We ran DFT-HSE06 on Na2LiNbS4 [P-42m] and found that its cell volume per atom is 36.3 Å3/atom.
When Hg1 Se4 Si1 Tl2 [I-42m] (biaxially strained by -1.5% in the (100) plane) is calculated with DFT-r2SCAN, the cell volume per atom is 27.3 Å3/atom.
We ran MACE-MPA-0 (machine-learned potential) on ordered LiIn0.5Ga0.5S2 [I-4] and found that its cell volume per atom is 22.0 Å3/atom.
We ran EAM (force field) on Mo2 Ta1 Ti1 [F-43m] and found that its cell volume per atom is 16.6 Å3/atom.